Calculated properties

At the r2SCAN meta-GGA level, Mn3Cu3GaO8 [No. 12] shows a net spin moment of 0.19 μB/atom.